DFT results

Calculations on the reaction O-Hf(NEtMe)3* + MeNH2 → O-Hf(NHMe)(NEtMe)2* + HNEtMe (co-reactant's ligand exchange; following O-H* + Hf(NEtMe)4 → O-Hf(NEtMe)3* + HNEtMe; the grafted Hf is bonded to one O and one OH of the surface) on α-cristobalite SiO2(101) with 4.9 single silanols per nm² (1.63 nm² cell) with r2SCAN+rVV10 (remark: not checked against measurements) yield a pre-reaction adsorption energy, negative when bound of -0.83 eV and an energy change from the separated reactants to the separated products, at the energetically preferred site found of -0.11 eV.
Calculations on the reaction SiMe3(NMe2) → SiMe3* + NMe2* (dissociative adsorption) on bare Ge(100)-p(2×2), buckled-dimer reconstruction (slab model with a 1.28 nm² lateral cell) with RPBE//r2SCAN+rVV10 (remark: not checked against measurements) yield a pre-reaction adsorption energy, negative when bound of 0.14 eV and a reaction energy ΔE, separated reactants → product of -0.02 eV.
Calculations on the etch step (*Si)SiCl3 + Cl2(g) → *SiCl + SiCl4(g) (Cl2 breaking the last Si-Si back bond) on Si(111) with a full layer of H, one on each top Si atom (periodic surface cell, 1.15 nm² in area) with r2SCAN+rVV10 (remark: not checked against measurements) yield a binding energy of the reactant on the surface before reaction (negative if bound) of -0.27 eV, a ΔEr from isolated reactants to desorbed products of -3.32 eV, a reaction energy to the adsorbed products, referenced to the separated reactants, excluding desorption of -3.49 eV and a ΔE_des of the gaseous product of 0.17 eV.
With RPBE//r2SCAN+rVV10, we obtain for the etch step (*Si)2(*SiH)GeH + H2O(g) → (*Si)2GeH(OH) + *SiH2 (H2O breaking the Ge-Si dimer bond) on 2×1-reconstructed Si0.5Ge0.5(100) surface, one H per dimer atom (starting geometry around one Ge atom: Ge-H bond of 1.54 Å, Ge-Si bonds of 2.40, 2.41 and 2.44 Å, in a cell of 1.22 nm²) (remark: not checked against measurements; one random arrangement of the alloy) a binding energy of the reactant on the surface before reaction (negative if bound) of 0.09 eV and a ΔE_rxn (separated reactants → product) of 0.42 eV.
With r2SCAN+rVV10, we obtain for the etch step NF3(g) → F (on 1 Al) + NF2 (on 1 O) (NF3 breaking its N-F bond) on pristine α-Al2O3(0001) (periodic surface cell, 1.37 nm² in area) (remark: not checked against measurements) a binding energy of the reactant on the surface before reaction (negative if bound) of -0.60 eV and a ΔE_rxn (separated reactants → product) of -2.00 eV.
Calculations on the etch step (*N)2(*NH)SiF + HF(g) → (*N)2SiF2 + *NH2 (HF breaking the Si-N back bond (to *NH)) on NH2/NH-terminated a-Si3N4 (4.3 NH2 nm⁻², 4.3 NH nm⁻²) (Si site with initial bond lengths Si-F 1.61 Å and Si-N 1.70, 1.78, 1.82 Å, breaking the 1.70 Å bond, 1.16 nm² cell) with RPBE//r2SCAN+rVV10 (remark: not checked against measurements; one patch of a glass that a learned potential made; one site of one small amorphous model; the surface is metastable, as it has a lower form) yield an initial-state adsorption energy Ead (negative for binding) of -0.25 eV.
Calculations on the etch step Cl2(g) → Cl (on 1 O) + Cl (on 1 Ti) (Cl2 breaking its Cl-Cl bond) on bare anatase TiO2(101) (1.16 nm² cell) with r2SCAN+rVV10 (remark: not checked against measurements) yield a binding energy of the reactant on the surface before reaction (negative if bound) of -0.45 eV and a ΔE_rxn (separated reactants → product) of -0.13 eV.
Calculations on the reaction O-H* + Hf(OMe)4 → O-Hf(OMe)3* + MeOH (first ligand exchange) on monoclinic HfO2(-111) with hydroxyl coverages of 2.3 OH/nm² (terminal) and 2.3 OH/nm² (bridging) (slab model with a 1.31 nm² lateral cell) with rev-vdW-DF2//r2SCAN+rVV10 (remark: not checked against measurements) yield a pre-reaction adsorption energy, negative when bound of -3.52 eV, a reaction energy after desorption of the gaseous product, relative to the separated reactants of -2.10 eV, an energy change from the separated reactants to the separated products, at the energetically preferred site found of -2.55 eV, a reaction energy to the adsorbed product state, referenced to the separated reactants, before desorption of -2.97 eV and an energy of desorption of the gaseous product of 0.87 eV.
Calculations on the ligand transfer F* + Sn(acac)2 → acac* + SnF(acac), which hands acac to a top Zr atom (originally bonded to 6 F) on β-phase ZrF4(100) (periodic surface cell, 1.54 nm² in area) with ωB97M-V//r2SCAN+rVV10 (remark: not checked against measurements) yield a binding energy of the reactant on the surface before reaction (negative if bound) of -1.85 eV, a ΔEr from isolated reactants to desorbed products of -1.24 eV, a reaction energy to the adsorbed products, referenced to the separated reactants, excluding desorption of -2.95 eV, a ΔE_des of the gaseous product of 1.71 eV and a reaction energy from the separated reactants to the separated products, in the surface's lowest form found of -1.33 eV.
With HSE06-D3(BJ)//r2SCAN+rVV10 with a ωB97M-V cluster correction, we obtain for the reaction NH2(g) + H* → NH3(g) (abstraction by a radical) at a surface Si atom on 4H-SiC(0001) surface covered with H atoms (simulation box cross-sectional area: 0.98 nm2) (remark: not checked against measurements) a reactant Ead (negative for exothermic adsorption) of -0.11 eV, a ΔE from infinitely separated reactants to infinitely separated products of -0.77 eV, a ΔE_rxn from separated reactants to products still adsorbed on the surface of -0.88 eV and a volatile by-product desorption energy of 0.11 eV.
With ωB97M-V//r2SCAN+rVV10, we obtain for the reaction In(CH3)3(g) + H* → In(CH3)2* + CH4(g) (exchange with a surface group; the molecule's C atom bonds to the surface group's H atom, and the rest of the molecule stays on the surface) at a surface N atom on H-covered (000-1) surface of GaN (3/4 ML H, 1.05 nm² supercell) (remark: not checked against measurements) a pre-reaction adsorption energy, negative when bound of -1.87 eV, a reaction energy after desorption of the gaseous product, relative to the separated reactants of -1.28 eV, a reaction energy to the adsorbed product state, referenced to the separated reactants, before desorption of -1.51 eV and an energy of desorption of the gaseous product of 0.23 eV.
With HSE06-D3(BJ)//r2SCAN+rVV10, we obtain for the reaction O-HfCl3* + H2O → O-HfCl2(OH)* + HCl (co-reactant's ligand exchange; following O-H* + HfCl4 → O-HfCl3* + HCl; the grafted Hf is bonded to two O and one OH of the surface) on hydroxylated monoclinic ZrO2(001) surface with a bridging OH density of 7.5 nm⁻² (slab model with a 1.07 nm² lateral cell) (remark: not checked against measurements) a pre-reaction adsorption energy, negative when bound of -1.17 eV.